Computed values

We ran r2SCAN on GaLi2 [No. 194] and found that its density of states within about 0.2 eV of the Fermi level is 0.316 states/eV per atom.

When Co2C [Pnnm] (+3% shear strain between [001] and [010]) is calculated with r2SCAN, the density of states within about 0.2 eV of the Fermi level is 0.896 states/eV per atom, the energy relative to the unstrained cell is 2.714 meV/atom and the shear stress is 3.241 GPa.

When CsCl-type AlIr is calculated with r2SCAN (remark: doubtful), the density of states within about 0.2 eV of the Fermi level is 0.232 states/eV per atom.

We ran r2SCAN on AsIn4PSb2 [No. 160] ((0001) in-plane biaxial strain of -0.5%) (remark: doubtful) and found that its density of states within about 0.2 eV of the Fermi level is 0.029 states/eV per atom.

When Co4MnNi3 [No. 115] is calculated with PBEsol, the density of states within about 0.2 eV of the Fermi level is 1.187 states/eV per atom, the spin polarisation near the Fermi level is -28.50 % and the largest spin moment on one atom is 2.682 μB.

When Cu [Fm-3m] (at 8 GPa) is calculated with r2SCAN+D3(BJ), the density of states within about 0.2 eV of the Fermi level is 0.273 states/eV per atom and the mean Fermi velocity is 11.71 10⁵ m/s.

When TiPdSi2 [Pmc21] (-3.6% uniaxial strain along [001], other dimensions held) is calculated with r2SCAN, the density of states within about 0.2 eV of the Fermi level is 0.352 states/eV per atom, the energy relative to the unstrained cell is 10.11 meV/atom and the uniaxial stress, positive in tension is -6.520 GPa.

We ran PBE on BInSb2 [No. 160] (under an applied pressure of 1 GPa) and found that its density of states within about 0.2 eV of the Fermi level is 0.218 states/eV per atom and its mean Fermi velocity is 4.587 10⁵ m/s.

When a 2D sheet of Se4TaW is calculated with RPBE, the density of states within about 0.2 eV of the Fermi level is 0.551 states/eV per atom.

We ran PBEsol on A15 Cr3Si ((111)-plane biaxial strain: -3.6%, cell clamped out of plane) and found that its density of states within about 0.2 eV of the Fermi level is 0.649 states/eV per atom.

We ran PBE on FeNiPdPt [No. 47] ((010) in-plane biaxial strain of -1.2%) and found that its density of states within about 0.2 eV of the Fermi level is 0.849 states/eV per atom, its mean Fermi velocity is 3.228 10⁵ m/s, its spin polarisation near the Fermi level is -55.32 %, its largest spin moment on one atom is 3.144 μB, its energy relative to the unstrained cell is 3.357 meV/atom and its mean in-plane stress, positive in tension is -3.243 GPa.

We ran WC on Ta4WN5 [P-6m2] (+2% uniaxial strain along [0001]) and found that its density of states within about 0.2 eV of the Fermi level is 0.253 states/eV per atom.

We ran PBEsol on ordered AlTe0.5S0.5 [No. 69] (under an applied pressure of 3 GPa) and found that its density of states within about 0.2 eV of the Fermi level is 0.143 states/eV per atom.

We ran PBE on IrRh2 [No. 164] ((0001) in-plane biaxial strain of -2.4%) and found that its density of states within about 0.2 eV of the Fermi level is 1.166 states/eV per atom, its energy relative to the unstrained cell is 35.45 meV/atom and its mean in-plane stress, positive in tension is -17.77 GPa.

When WO2 [P42/mnm] (on the lattice of HfO2) is calculated with PBEsol, the density of states within about 0.2 eV of the Fermi level is 0.849 states/eV per atom.

When HfTi3Si4 [Pmmm] is calculated with PBE, the density of states within about 0.2 eV of the Fermi level is 0.529 states/eV per atom.

When α-Si2W ((001) in-plane biaxial strain of -2.4%) is calculated with PBE, the density of states within about 0.2 eV of the Fermi level is 0.110 states/eV per atom, the energy relative to the unstrained cell is 26.37 meV/atom and the mean in-plane stress, positive in tension is -13.39 GPa.

When CuInO2 [No. 99] (under an applied pressure of 12 GPa) is calculated with revPBE+D3(BJ), the density of states within about 0.2 eV of the Fermi level is 0.236 states/eV per atom and the mean Fermi velocity is 6.594 10⁵ m/s.

We ran LDA on Ga2LaNi [No. 65] ((001) in-plane biaxial strain of +1.5%) and found that its density of states within about 0.2 eV of the Fermi level is 0.701 states/eV per atom, its energy relative to the unstrained cell is 4.331 meV/atom and its mean in-plane stress, positive in tension is 2.740 GPa.

When BHf6SiSn [No. 174] is calculated with BLYP, the density of states within about 0.2 eV of the Fermi level is 0.547 states/eV per atom.

We ran PBEsol on delafossite PdCoO2 [R-3m] (-1.5% uniaxial strain along [11-20]) (remark: doubtful) and found that its density of states within about 0.2 eV of the Fermi level is 0.176 states/eV per atom.

When Heusler AuCuZn2 [No. 225] is calculated with LDA, the density of states within about 0.2 eV of the Fermi level is 0.245 states/eV per atom and the mean Fermi velocity is 13.60 10⁵ m/s.

We ran PBE on AgGd2Ge2 [No. 127] and found that its density of states within about 0.2 eV of the Fermi level is 0.505 states/eV per atom, its spin polarisation near the Fermi level is -15.71 % and its largest spin moment on one atom is 6.832 μB.

We ran WC on Co2InSn [No. 4] (under an applied pressure of 4 GPa) and found that its density of states within about 0.2 eV of the Fermi level is 0.824 states/eV per atom, its spin polarisation near the Fermi level is -63.76 % and its largest spin moment on one atom is 0.672 μB.

When ClNi2P [No. 156] is calculated with PBE, the density of states within about 0.2 eV of the Fermi level is 0.925 states/eV per atom, the mean Fermi velocity is 1.394 10⁵ m/s, the spin polarisation near the Fermi level is -49.48 % and the largest spin moment on one atom is 0.507 μB.

We ran revTPSS on Co3Mn2Pd3 [No. 115] (cell parameters taken from Mn2Co3Ni3) and found that its density of states within about 0.2 eV of the Fermi level is 1.032 states/eV per atom, its spin polarisation near the Fermi level is 14.68 % and its largest spin moment on one atom is 3.265 μB.

We ran r2SCAN on rocksalt NZr [No. 225] ((001) in-plane biaxial strain of -3%) and found that its density of states within about 0.2 eV of the Fermi level is 0.309 states/eV per atom, its mean Fermi velocity is 10.58 10⁵ m/s, its energy relative to the unstrained cell is 46.98 meV/atom and its mean in-plane stress, positive in tension is -22.50 GPa.

When hexagonal GeSb2Te4 [No. 166] (+3.6% shear, axes [11-20] and [1-100]) is calculated with PBE (remark: doubtful), the density of states within about 0.2 eV of the Fermi level is 0.344 states/eV per atom.

When Fe2Ni3Pd2Pt [No. 25] (cell parameters taken from Fe2CoPd2Ni3) is calculated with PBE, the density of states within about 0.2 eV of the Fermi level is 0.817 states/eV per atom, the spin polarisation near the Fermi level is -63.13 % and the largest spin moment on one atom is 3.081 μB.

We ran LDA on YInN2 [P4/mmm] (remark: doubtful) and found that its density of states within about 0.2 eV of the Fermi level is 0.050 states/eV per atom.

When AlEuP2Zn [No. 11] (uniaxially strained by +2.25% along [010], zero transverse strain) is calculated with PBE (remark: doubtful), the density of states within about 0.2 eV of the Fermi level is 0.306 states/eV per atom, the spin polarisation near the Fermi level is 19.18 % and the energy relative to the unstrained cell is 2.881 meV/atom.

When W3Ru [P2/m] is calculated with r2SCAN, the density of states within about 0.2 eV of the Fermi level is 0.806 states/eV per atom and the mean Fermi velocity is 4.750 10⁵ m/s.